First-principles data

crystal  symmetry  method  energy above hull [meV/atom]  density [g/cm³]
Np(OH)2Cl  P21/m  r²SCAN+U  0.0  6.56